Simulation summary

Compound	Symmetry	Method	Calculated band-gap energy [eV]
SrZrNi4Si4	P4mm, no. 99	PBE	0.00